DFT results

Crystal; Space group; Case; Functional; Surface energy per unit area [J/m²]
BaLaGaHfO₆(112̄3); R3; -; r2SCAN; 1.1
Ba3Mo2O9; R-3c; (01-12) surface; r2SCAN; 0.4
Ge₃Te₂O₁₂(112̄0); R3̄; -; r2SCAN; 1.1
GeSeS(001); P2₁/c; -; r²SCAN+rVV10; 0.1
K₂Sn₂S₅(021); C2/c; -; r2SCAN; 0.2
α-ThSi2-type LaSi2; I41/amd; (110) surface; r2SCAN; 0.8
InSeS(121̄); P2₁/c; -; r²SCAN+rVV10; 0.5
InGa₃Ge₂S₂(011); P222₁; -; r2SCAN; 0.6
TbCoSi₃(110); I4mm; non-spin-polarized; r2SCAN; 1.5
CuBe₃AlO₅(112̄0); R3m; -; PBEsol; 1.5
NbCoSn; F-43m; (110) surface, no spin; r2SCAN; 2.3
CuSbAs2; I-42d; (111) surface; r²SCAN+rVV10; 0.6